Calculated properties

Sr4SeTe3 [Cmmm] was studied in AM05, where its mean atomic volume equals 35.1 A^3/atom. MoInO<sub>4</sub> [Cmmm, no. 65] was studied in r2SCAN meta-GGA, where its mean atomic volume equals 12.0 A^3/atom. Within rMS-RPBEl, TaRhCu<sub>3</sub>Ni [R3m, no. 160] is found to have a mean atomic volume of 12.4 A^3/atom. Within rVV10, Pb<sub>4</sub>At<sub>7</sub>I [Cm, no. 8] is found to have a mean atomic volume of 44.9 A^3/atom.